{"formula": "hydroxylated (101) surface of α-cristobalite SiO2, 4.9 OH nm⁻², all single silanols", "case": "reaction O-SiHCl2* + O3 → O-SiCl2(OOOH)* (oxidant's insertion; following O-H* + SiHCl3 → O-SiHCl2* + HCl; the grafted Si is bonded to one O of the surface), surface supercell of 1.63 nm²", "xc": "HSE06-D3(BJ)//r²SCAN+rVV10", "remark": "not checked against measurements; one determinant describes ozone poorly", "activation barrier (from the adsorbed state) [eV]": 0.52, "transition-state energy (relative to the separated reactants) [eV]": 0.32, "reverse barrier [eV]": 3.86, "overall barrier (largest rise from any state to a later one) [eV]": 0.52}